Calculated properties

## monoclinic Sb2AsSe2(100) surface (#12), terminated by Se over Sb and As, from the bulk band edges
r2SCAN+rVV10 results
electron affinity: 4.84 eV

## Ba2La(CO3)3F (P21/m), (001) surface, ending in BaF over 2 O, from the bulk band edges
hybrid DFT (HSE06) results
ionization energy: 5.66 eV

## LSO (LSO), vacant O site, Wyckoff position 8f (0.09, 0.49, 0.14), at the chemical potential limit most favorable to the defect
r2SCAN with HSE06 band edges results
remark: further charges may be stable
formation energy with Fermi level at valence band top (charge +2): -5.72 eV
formation energy with Fermi level at valence band top (charge +1): -1.79 eV
formation energy with Fermi level at valence band top (charge 0): 1.32 eV

## orthorhombic Y2HfO5(110) surface (#63), terminated by 2 O over O, from the bulk band edges
DFT (r2SCAN) results
ionization energy: 6.13 eV

## rhombohedral LaIr3Si7(0001) surface (#167), terminated by 3 Si over Ir3Si
DFT (r2SCAN) results
work function: 5.22 eV

## hexagonal CaAgP (#189)
r2SCAN with HSE06 band edges results
p type limit above valence band: -1.04 eV
n type limit below conduction band: -0.25 eV

## tetragonal ordered Cd0.5Zn0.5SiAs2(001) surface (#82), terminated by a half layer of As over CdSi, from the bulk band edges
DFT (r2SCAN) results
electron affinity: 4.08 eV

## NaCl-type calcium selenide, Na-on-Ca substitution
hybrid DFT (HSE06) results
remark: further charges may be stable
transition level above valence band (0/-1): 0.08 eV
transition level below conduction band (0/-1): 2.89 eV